C_S in sphalerite (ZnS) was studied in r2SCAN with HSE06 band edges, where its zero phonon line (hole capture at charge -2) equals 2.01 eV, its relaxation energy (hole capture at charge -2) equals 0.41 eV, its mean phonon energy (hole capture at charge -2) equals 34 meV, its lower bound on the Huang Rhys factor (hole capture at charge -2) equals 12.0, its classical barrier to nonradiative capture (hole capture at charge -2) equals 1.56 eV and its emission width at 300 K (hole capture at charge -2) equals 0.37 eV.

Vanadium (V, which isn't a vacancy) on Ga's site in zinc-blende GaSb [F-43m] was studied in HSE06 (remark: an unsure finite-size correction; this method missed its lab check on levels), where its zero phonon line (hole capture at charge -1) equals 0.61 eV, its relaxation energy (hole capture at charge -1) equals 0.16 eV, its mean phonon energy (hole capture at charge -1) equals 16 meV, its lower bound on the Huang Rhys factor (hole capture at charge -1) equals 10.1, its classical barrier to nonradiative capture (hole capture at charge -1) equals 0.31 eV and its emission peak if radiative (hole capture at charge -1) equals 0.45 eV.

Ti_i in Al1 As8 Ga7 [F-43m] (ordered alloy) was studied in HSE06 (remark: a lower state may be missing; this method missed its lab check on levels), where its zero phonon line (electron capture at charge +2) equals 0.88 eV, its relaxation energy (electron capture at charge +2) equals 0.13 eV, its mean phonon energy (electron capture at charge +2) equals 25 meV, its lower bound on the Huang Rhys factor (electron capture at charge +2) equals 5.1, its classical barrier to nonradiative capture (electron capture at charge +2) equals 1.09 eV and its emission peak if radiative (electron capture at charge +2) equals 0.75 eV.

Within r2SCAN with HSE06 band edges, Ir_Cd in zinc-blende CdS [F-43m] is found to have a zero phonon line (hole capture at charge 0) of 1.12 eV, a relaxation energy (hole capture at charge 0) of 0.34 eV, a mean phonon energy (hole capture at charge 0) of 32 meV, a lower bound on the Huang Rhys factor (hole capture at charge 0) of 10.8, a classical barrier to nonradiative capture (hole capture at charge 0) of 0.44 eV and an emission width at 300 K (hole capture at charge 0) of 0.33 eV.

Within HSE06, Ni_Ga in Al3 Ga1 P4 [P-43m] (ordered alloy) (remark: this method missed its lab check on levels) is found to have a zero phonon line (electron capture at charge 0) of 1.63 eV, a relaxation energy (electron capture at charge 0) of 0.21 eV, a mean phonon energy (electron capture at charge 0) of 41 meV, a lower bound on the Huang Rhys factor (electron capture at charge 0) of 5.2, a classical barrier to nonradiative capture (electron capture at charge 0) of 2.40 eV and an emission peak if radiative (electron capture at charge 0) of 1.42 eV.

Within HSE06, C on S's site in Zn4SeS3 [P-43m] (an ordered alloy) is found to have a zero phonon line (hole capture at charge -2) of 1.83 eV, a relaxation energy (hole capture at charge -2) of 0.56 eV, a mean phonon energy (hole capture at charge -2) of 26 meV, a lower bound on the Huang Rhys factor (hole capture at charge -2) of 21.8, a classical barrier to nonradiative capture (hole capture at charge -2) of 0.72 eV and an emission peak if radiative (hole capture at charge -2) of 1.27 eV.

Within DD-RSH-CAM, Be_Mo in 2H-MoTe2 [P63/mmc] (remark: not converged with the cell's size) is found to have a zero phonon line (electron capture at charge 0) of 0.70 eV, a relaxation energy (electron capture at charge 0) of 0.05 eV, an emission peak if radiative (electron capture at charge 0) of 0.65 eV and an emission width at 300 K (electron capture at charge 0) of 0.12 eV.

Ir_In in Al3 As4 In1 [P-43m] (ordered alloy) was studied in HSE06, where its zero phonon line (hole capture at charge -1) equals 1.13 eV, its relaxation energy (hole capture at charge -1) equals 0.22 eV, its mean phonon energy (hole capture at charge -1) equals 28 meV, its lower bound on the Huang Rhys factor (hole capture at charge -1) equals 7.9, its classical barrier to nonradiative capture (hole capture at charge -1) equals 0.93 eV and its emission peak if radiative (hole capture at charge -1) equals 0.91 eV.

Within r2SCAN+rVV10 with HSE06 band edges, O_i in stibnite Sb2S3 [Pnma] (remark: a lower state may be missing) is found to have a zero phonon line (electron capture at charge +4) of 1.01 eV.

Within DD-RSH-CAM, Pd_Mo in rhombohedral MoS2 (remark: a lower state may be missing) is found to have a zero phonon line (electron capture at charge 0) of 0.79 eV, a relaxation energy (electron capture at charge 0) of 0.02 eV, an emission peak if radiative (electron capture at charge 0) of 0.77 eV and an emission width at 300 K (electron capture at charge 0) of 0.08 eV.

Within DD-RSH-CAM, Li_i in Hf1 O4 Zr1 [Cmmm] (remark: the carriers may be the host's own; a lower state may be missing; this method missed its lab check on levels) is found to have a zero phonon line (hole capture at charge 0) of 5.95 eV, a relaxation energy (hole capture at charge 0) of 1.08 eV, a mean phonon energy (hole capture at charge 0) of 79 meV, a lower bound on the Huang Rhys factor (hole capture at charge 0) of 13.6, a classical barrier to nonradiative capture (hole capture at charge 0) of 5.50 eV and an emission peak if radiative (hole capture at charge 0) of 4.87 eV.

Within r2SCAN with HSE06 band edges, N_i in luzonite Ga3AlAs4 [P-43m] (ordered alloy) (remark: a lower state may be missing) is found to have a zero phonon line (electron capture at charge 0) of 0.89 eV, a relaxation energy (electron capture at charge 0) of 0.53 eV, a mean phonon energy (electron capture at charge 0) of 28 meV, a lower bound on the Huang Rhys factor (electron capture at charge 0) of 18.9 and a classical barrier to nonradiative capture (electron capture at charge 0) of 0.06 eV.